First-principles data

Formula	Space group	System	Method	Atomic volume [Å3/atom]
rhombohedral MgZnSSe	R3m, no. 160	(10-10) in-plane biaxial strain of -1%	AM05	22.7